First-principles data

We ran GFN1-xTB (tight binding) on rock-salt InN and found that its longitudinal speed of sound in a polycrystal is 5.432 km/s, its transverse speed of sound in a polycrystal is 3.105 km/s and its elastic Debye temperature is 422.7 K. Experiment gives InN (P63mc) a Debye temperature of 674 K (300 K).
When Hg₄SeTe₃ in P-43m is calculated with Stillinger-Weber (force field), the longitudinal speed of sound in a polycrystal is 2.820 km/s, the transverse speed of sound in a polycrystal is 1.368 km/s and the elastic Debye temperature is 143.8 K.
We ran GFN1-xTB (tight binding) on R8 Ge in R-3 and found that its longitudinal speed of sound in a polycrystal is 4.427 km/s, its transverse speed of sound in a polycrystal is 2.522 km/s and its elastic Debye temperature is 295.9 K. In the lab, Ge (3-layer polytype, Fd-3m) shows a Debye temperature of 360 K (calorimetric, fitted where Cm = half of 3R). In the lab, Ge (Fd-3m) shows a longitudinal speed of sound of 5400 m/s (low frequency) and a transverse speed of sound of 3.26 km/s.
When RuCuAl in F-43m is calculated with PET-OMat-S (machine-learned potential), the longitudinal speed of sound in a polycrystal is 4.829 km/s, the transverse speed of sound in a polycrystal is 1.214 km/s and the elastic Debye temperature is 166.6 K.
When LiPt in Pm-3m is calculated with MACE-MPA-0 (machine-learned potential), the longitudinal speed of sound in a polycrystal is 3.609 km/s, the transverse speed of sound in a polycrystal is 1.929 km/s and the elastic Debye temperature is 273.9 K.
We ran EAM (force field) on bcc Fe and found that its longitudinal speed of sound in a polycrystal is 5.893 km/s, its transverse speed of sound in a polycrystal is 3.194 km/s and its elastic Debye temperature is 466.5 K. Experiment gives it a longitudinal speed of sound of 5.85 km/s (polycrystal, 293 K), a transverse speed of sound of 3.22 km/s (soft iron) and a Debye temperature of 467 K (α, bulk).
When B2 RuGa is calculated with PET-OMAD-S (machine-learned potential), the longitudinal speed of sound in a polycrystal is 5.537 km/s, the transverse speed of sound in a polycrystal is 2.903 km/s and the elastic Debye temperature is 407.6 K.
We ran PET-OMat-S (machine-learned potential) on AuIn2 in Fm-3m and found that its longitudinal speed of sound in a polycrystal is 2.875 km/s, its transverse speed of sound in a polycrystal is 1.545 km/s and its elastic Debye temperature is 176.9 K. Measurements on it find a Debye temperature of 187 K.